## AlVO4 (P-1), at 300 K
r2SCAN meta-GGA results
a-axis κ_ph within one 100 nm crystallite: 5.5 W/(m·K)
κ_L ∥ b (within one 100 nm grain): 4.8 W/(m·K)
grain-interior phonon thermal conductivity parallel to c at 100 nm grain size: 4.1 W/(m·K)

## ThTe2I2 (C2/m, monoclinic), 600 K
r2SCAN+rVV10 results
a-axis κ_ph within one 100 nm crystallite: 0.37 W/(m·K)
κ_L ∥ b (within one 100 nm grain): 0.50 W/(m·K)
grain-interior phonon thermal conductivity parallel to c at 100 nm grain size: 0.22 W/(m·K)

## ZrP2Se6 (R3), at 300 K
r2SCAN+rVV10 results
a-axis κ_ph within one 100 nm crystallite: 1.9 W/(m·K)
κ_L ∥ b (within one 100 nm grain): 1.9 W/(m·K)
grain-interior phonon thermal conductivity parallel to c at 100 nm grain size: 0.51 W/(m·K)

## CrTeSe4 (P2/m, monoclinic), 600 K
r2SCAN+rVV10 results
remark: metallic, and in good metals electrons carry most of the heat; the lattice part leaves out scattering by electrons, so may be too high
a-axis κ_ph within one 100 nm crystallite: 0.50 W/(m·K)
κ_L ∥ b (within one 100 nm grain): 4.8 W/(m·K)
grain-interior phonon thermal conductivity parallel to c at 100 nm grain size: 3.5 W/(m·K)

## AlIrF6 (R-3, rhombohedral), 600 K
r2SCAN meta-GGA results
a-axis κ_ph within one 100 nm crystallite: 5.8 W/(m·K)
κ_L ∥ b (within one 100 nm grain): 5.8 W/(m·K)
grain-interior phonon thermal conductivity parallel to c at 100 nm grain size: 7.5 W/(m·K)

## GeSbTe3 (R-3, rhombohedral), 300 K
r2SCAN+rVV10 results
a-axis κ_ph within one 100 nm crystallite: 1.6 W/(m·K)
κ_L ∥ b (within one 100 nm grain): 1.6 W/(m·K)
grain-interior phonon thermal conductivity parallel to c at 100 nm grain size: 0.45 W/(m·K)

## NdBi2O4Br (P4/mmm), at 300 K
r2SCAN meta-GGA results
a-axis κ_ph within one 100 nm crystallite: 6.2 W/(m·K)
κ_L ∥ b (within one 100 nm grain): 6.2 W/(m·K)
grain-interior phonon thermal conductivity parallel to c at 100 nm grain size: 0.74 W/(m·K)

## NaCdSb (Pnma, orthorhombic), 300 K
r2SCAN+rVV10 results
a-axis κ_ph within one 100 nm crystallite: 0.56 W/(m·K)
κ_L ∥ b (within one 100 nm grain): 0.88 W/(m·K)
grain-interior phonon thermal conductivity parallel to c at 100 nm grain size: 0.99 W/(m·K)

## NaLa2IrO6 (P21/c), at 600 K
r2SCAN meta-GGA results
a-axis κ_ph within one 100 nm crystallite: 1.4 W/(m·K)
κ_L ∥ b (within one 100 nm grain): 1.5 W/(m·K)
grain-interior phonon thermal conductivity parallel to c at 100 nm grain size: 1.4 W/(m·K)

## Ca4Ta2O9 (P2_1/c, monoclinic), 600 K
r2SCAN meta-GGA results
a-axis κ_ph within one 100 nm crystallite: 1.5 W/(m·K)
κ_L ∥ b (within one 100 nm grain): 1.7 W/(m·K)
grain-interior phonon thermal conductivity parallel to c at 100 nm grain size: 1.5 W/(m·K)

## BaAl2Te2Se2 (Cccm, orthorhombic), 300 K
r2SCAN+rVV10 results
a-axis κ_ph within one 100 nm crystallite: 1.8 W/(m·K)
κ_L ∥ b (within one 100 nm grain): 0.86 W/(m·K)
grain-interior phonon thermal conductivity parallel to c at 100 nm grain size: 0.75 W/(m·K)

## Sc3AlO6 (R-3, rhombohedral), 600 K
r2SCAN meta-GGA results
a-axis κ_ph within one 100 nm crystallite: 6.6 W/(m·K)
κ_L ∥ b (within one 100 nm grain): 6.6 W/(m·K)
grain-interior phonon thermal conductivity parallel to c at 100 nm grain size: 5.5 W/(m·K)

## Rb2PoSe4 (C2/m, monoclinic), 300 K
r2SCAN+rVV10 results
a-axis κ_ph within one 100 nm crystallite: 0.84 W/(m·K)
κ_L ∥ b (within one 100 nm grain): 0.70 W/(m·K)
grain-interior phonon thermal conductivity parallel to c at 100 nm grain size: 1.1 W/(m·K)

## La2Zr2O5S2 (I4/mmm), at 300 K
r2SCAN meta-GGA results
a-axis κ_ph within one 100 nm crystallite: 6.0 W/(m·K)
κ_L ∥ b (within one 100 nm grain): 6.0 W/(m·K)
grain-interior phonon thermal conductivity parallel to c at 100 nm grain size: 1.9 W/(m·K)

## FeNbO4 (C2/m), at 300 K
r2SCAN+U results
a-axis κ_ph within one 100 nm crystallite: 4.5 W/(m·K)
κ_L ∥ b (within one 100 nm grain): 7.7 W/(m·K)
grain-interior phonon thermal conductivity parallel to c at 100 nm grain size: 4.2 W/(m·K)

## NaTa3O8 (Ibam, orthorhombic), 300 K
r2SCAN meta-GGA results
a-axis κ_ph within one 100 nm crystallite: 3.4 W/(m·K)
κ_L ∥ b (within one 100 nm grain): 2.5 W/(m·K)
grain-interior phonon thermal conductivity parallel to c at 100 nm grain size: 2.3 W/(m·K)

## Mg5MnSe6 (C2/m, monoclinic), 300 K
r2SCAN meta-GGA results
a-axis κ_ph within one 100 nm crystallite: 2.8 W/(m·K)
κ_L ∥ b (within one 100 nm grain): 2.6 W/(m·K)
grain-interior phonon thermal conductivity parallel to c at 100 nm grain size: 2.8 W/(m·K)

## SrGaSbO (P6_3mc, hexagonal), 600 K
r2SCAN meta-GGA results
a-axis κ_ph within one 100 nm crystallite: 2.9 W/(m·K)
κ_L ∥ b (within one 100 nm grain): 2.9 W/(m·K)
grain-interior phonon thermal conductivity parallel to c at 100 nm grain size: 1.2 W/(m·K)

## Mg3MoO6 (R-3, rhombohedral), 300 K
r2SCAN meta-GGA results
a-axis κ_ph within one 100 nm crystallite: 2.9 W/(m·K)
κ_L ∥ b (within one 100 nm grain): 2.9 W/(m·K)
grain-interior phonon thermal conductivity parallel to c at 100 nm grain size: 2.4 W/(m·K)

## NdMnSbO (P4/nmm, tetragonal), 300 K
r2SCAN meta-GGA results
a-axis κ_ph within one 100 nm crystallite: 5.4 W/(m·K)
κ_L ∥ b (within one 100 nm grain): 5.4 W/(m·K)
grain-interior phonon thermal conductivity parallel to c at 100 nm grain size: 1.6 W/(m·K)

## Zr3Ni4Sb2As2 (I-42m, tetragonal), 300 K
r2SCAN meta-GGA results
a-axis κ_ph within one 100 nm crystallite: 4.5 W/(m·K)
κ_L ∥ b (within one 100 nm grain): 4.5 W/(m·K)
grain-interior phonon thermal conductivity parallel to c at 100 nm grain size: 4.1 W/(m·K)

## FrNiAlF6 (Imma), at 600 K
r2SCAN+U results
a-axis κ_ph within one 100 nm crystallite: 1.7 W/(m·K)
κ_L ∥ b (within one 100 nm grain): 1.1 W/(m·K)
grain-interior phonon thermal conductivity parallel to c at 100 nm grain size: 1.0 W/(m·K)

## Ba3Sb2S7 (C2/c, monoclinic), 300 K
r2SCAN+rVV10 results
a-axis κ_ph within one 100 nm crystallite: 0.77 W/(m·K)
κ_L ∥ b (within one 100 nm grain): 0.77 W/(m·K)
grain-interior phonon thermal conductivity parallel to c at 100 nm grain size: 0.83 W/(m·K)

## groatite (NaCaMn2(HPO4)2(PO4)), 600 K
r2SCAN+U results
a-axis κ_ph within one 100 nm crystallite: 1.5 W/(m·K)
κ_L ∥ b (within one 100 nm grain): 1.6 W/(m·K)
grain-interior phonon thermal conductivity parallel to c at 100 nm grain size: 1.5 W/(m·K)

## Sr2YbSbO6 (P21/c), at 300 K
r2SCAN meta-GGA results
a-axis κ_ph within one 100 nm crystallite: 2.6 W/(m·K)
κ_L ∥ b (within one 100 nm grain): 2.5 W/(m·K)
grain-interior phonon thermal conductivity parallel to c at 100 nm grain size: 2.5 W/(m·K)

## Cs3AlTe3 (P2_1/c, monoclinic), 300 K
r2SCAN+rVV10 results
a-axis κ_ph within one 100 nm crystallite: 0.22 W/(m·K)
κ_L ∥ b (within one 100 nm grain): 0.17 W/(m·K)
grain-interior phonon thermal conductivity parallel to c at 100 nm grain size: 0.23 W/(m·K)

## Rb2Cd(SeO3)2 (R-3m, rhombohedral), 300 K
r2SCAN meta-GGA results
a-axis κ_ph within one 100 nm crystallite: 1.4 W/(m·K)
κ_L ∥ b (within one 100 nm grain): 1.4 W/(m·K)
grain-interior phonon thermal conductivity parallel to c at 100 nm grain size: 0.81 W/(m·K)

## CaMnF6 (R-3, rhombohedral), 300 K
r2SCAN+U results
a-axis κ_ph within one 100 nm crystallite: 1.3 W/(m·K)
κ_L ∥ b (within one 100 nm grain): 1.3 W/(m·K)
grain-interior phonon thermal conductivity parallel to c at 100 nm grain size: 1.7 W/(m·K)

## HfNBr (Pmmn), at 300 K
r2SCAN+rVV10 results
a-axis κ_ph within one 100 nm crystallite: 11 W/(m·K)
κ_L ∥ b (within one 100 nm grain): 7.8 W/(m·K)
grain-interior phonon thermal conductivity parallel to c at 100 nm grain size: 0.50 W/(m·K)

## K3BS3 (P2_1/c, monoclinic), 300 K
r2SCAN+rVV10 results
a-axis κ_ph within one 100 nm crystallite: 0.58 W/(m·K)
κ_L ∥ b (within one 100 nm grain): 0.65 W/(m·K)
grain-interior phonon thermal conductivity parallel to c at 100 nm grain size: 0.59 W/(m·K)

## CaP (P-62m), at 600 K
r2SCAN meta-GGA results
a-axis κ_ph within one 100 nm crystallite: 3.3 W/(m·K)
κ_L ∥ b (within one 100 nm grain): 3.3 W/(m·K)
grain-interior phonon thermal conductivity parallel to c at 100 nm grain size: 3.5 W/(m·K)

## CaVO2 (R-3m, rhombohedral), 600 K
r2SCAN+U results
a-axis κ_ph within one 100 nm crystallite: 11 W/(m·K)
κ_L ∥ b (within one 100 nm grain): 11 W/(m·K)
grain-interior phonon thermal conductivity parallel to c at 100 nm grain size: 8.1 W/(m·K)